DD-PBE0 on HSE06 geometries run on 4H-SiC (P63mc), Re on Si's site, 4H polytype, charge +2, spin 1/2, on the quasi-cubic site of Si, about C1 symmetry, nucleus: Si with 4 C at 1.87 to 1.92 Å, 3.17 Å from the atom with the most spin (remark: the isotropic part lacks core polarization) finished: ²⁹Si a_iso = -44.4 MHz, ²⁹Si anisotropic HFCC A_aniso (A∥ = A_iso + 2A_aniso) = -5.18 MHz
PBEsol run on 4-atom Mg cluster on θ-TaN(0001) with a full layer of NH in the sites of the next N, lowest-energy geometry found, no chemical reaction with the support (remark: the same calculation in r2SCAN+rVV10 missed its lab check; rests on an intact structure that is metastable against reacting with the surface; an idealized termination) finished: binding energy per atom relative to isolated adatoms (positive = bound) = -0.25 eV, dissociation energy for loss of one atom as an isolated adatom = -0.52 eV, formation energy per atom with respect to bulk metal = 0.27 eV, per-atom atomization energy of the supported cluster, to free atoms and the bare surface = 1.44 eV, fragmentation energy into adsorbed clusters of 2 and 2 atoms = -0.83 eV
PBEsol run on N diffusion along the Σ9 (114)[1-10] symmetric tilt grain boundary in bcc Mo (remark: the same calculation in r2SCAN missed its lab check) finished: substitutional N energy relative to the most stable N site there = 1.57 eV, excess energy of N on an interstitial site over the most favorable N configuration there = 0.00 eV
DD-r2SCAN run on monoclinic HfO2 (P21/c, no. 14), N–Nb complex (N_i–Nb_Hf), lowest formation energy configuration for each q (remark: not checked against measurements) finished: relaxation volume ΔV_rel of the 0 charge state = 5.0 Å^3, formation energy sensitivity to equibiaxial tensile strain in the (001) plane for the defect with charge 0, ∂E_form/∂ε = 90 meV/%, slope of defect formation energy vs. axial tensile strain, uniaxial stress in the [100] direction, q = 0 = -27 meV/%
HSE06 run on Si2N2O (Cmc21), C on N's site next to P on Si's site, charge +1, spin 1/2, about C1 symmetry, nucleus: O with 1 P at 1.56 Å and 1 Si at 1.69 Å, 2.63 Å from the atom with the most spin finished: ¹⁷O principal hyperfine coupling constant (smallest in magnitude) = -19.9 MHz, principal component of A(¹⁷O) with the second-largest magnitude = -20.1 MHz, ¹⁷O principal hyperfine coupling constant (largest in magnitude) = -35.6 MHz, core contribution to the ¹⁷O Fermi contact term = 3.59 MHz
HSE06 on r2SCAN geometries run on amorphous In-Ga mixed oxide with a molar In-to-Ga ratio of 2:1, O atom (bonded to 2 In and 2 Ga at 1.90 to 2.45 Å), pristine, quenched model 6 (remark: such values missed their lab check; a learned potential made the glass; the sign means little, as η is near 1) finished: C_Q(¹⁷O) = 2.58 MHz
RPBE//rev-vdW-DF2 run on H2* → 2 H* on EtCp/Rh(211) at 2.2 EtCp nm⁻², A = 1.78 nm² (remark: not checked against measurements; it may split as it lands; the search may have missed a lower arrangement of the layer) finished: ΔE_rxn (species adsorbed separately) = -0.71 eV
harmonic transition-state theory on r2SCAN+rVV10//rev-vdW-DF2 run on the reaction AlH(CH3)2* → AlH(CH3)* + CH3* on Al-terminated Al3Ti(110) precovered with 8.6 Br per nm², 1.4 nm² cell (remark: the same calculation in rev-vdW-DF2 missed its lab check on clean surfaces' barriers; the surface itself rearranges; the layer rearranges into a lower form than its reference; an adsorbed state may be short-lived; the layer has a lower arrangement that the search missed; the barrier may be far too high, as the path may not begin at the reactant's lowest pose; counts from the reactant's rearranged layer; may include a further rebuilding of the surface; only an estimate, as no saddle converged) finished: log10 k_fwd (s⁻¹) at 200 °C = -4.8, log10 k_fwd (s⁻¹) at 300 °C = -2.1, log10 k_fwd (s⁻¹) at 400 °C = -0.1
r2SCAN run on GB diffusion of Co in bcc Nb (along the Σ5(310)[001] STGB) (remark: this method missed its lab check; metastable, as the host can rebuild around the defect) finished: diffusion activation energy along [001], including any defect formation = 0.05 eV, diffusion activation energy along [1-30], including any defect formation = 0.05 eV, change in diffusion activation energy from bulk to boundary (direction of lowest activation energy) = -2.03 eV, ΔQ + E_seg for the direction of lowest activation energy, with ΔQ = Qgb − Q_bulk = -2.14 eV
PBEsol ΔSCF on HSE06 geometries run on Hf0.5Zr0.5O2/SiO2 on Si(001), Hf atom (bonded to 5 O at 1.93 to 2.17 Å; 2.2 Å from the defect's centre; 0.8 Å into the amorphous SiO2 from the SiO2/Hf0.5Zr0.5O2 interface nearest the channel's lower face) at an O vacancy (charge 0; 0.8 Å into the amorphous SiO2 from the SiO2/Hf0.5Zr0.5O2 interface nearest the channel's lower face) in a stack (remark: atoms' shifts narrowly missed their lab check; one small model of the interface; atoms move off their sites; a final state kept from drawing electrons into an empty level; the frozen core made Hf's shifts 21% too large in test molecules; includes this model's interface dipole) finished: core-level shift (CLS) of Hf 4f from its mean binding energy inside the pristine (defect-free) amorphous Hf0.5Zr0.5O2 = 0.22 eV, ΔE_init(Hf 4f) relative to the mean binding energy inside defect-free a-Hf0.5Zr0.5O2 = -0.07 eV, screening contribution to the Hf 4f binding-energy shift with respect to the average inside the a-Hf0.5Zr0.5O2 without the defect = 0.29 eV
PBEsol run on rock salt-type GaN:Li,Zr (8.33% Li, 16.7% Zr, relative to all cations), unstressed, disorder represented by a single Ga36Zr8Li4N48 quasirandom cell (remark: the same calculation in r2SCAN+rVV10 missed its lab check) finished: relative energy (wurtzite phase = 0) = 435.8 meV per formula unit
transition-state theory on HSE06-D3(BJ)//r2SCAN+rVV10 run on otherwise clean Ge(001)-2×1, with one Ga atom as the first atom's partner in its dimer, reaction H* + H* → H2(g) (recombinative desorption) at neighbouring atoms of two dimers in one row (Ge-H and Ge-H), 2.56 nm² cell (remark: r2SCAN+rVV10 missed its lab check on barriers) finished: log10 of the rate constant in s⁻¹ at 300 °C = -0.8, log10 of the rate constant in s⁻¹ at 400 °C = 1.3, log10 of the rate constant in s⁻¹ at 500 °C = 2.8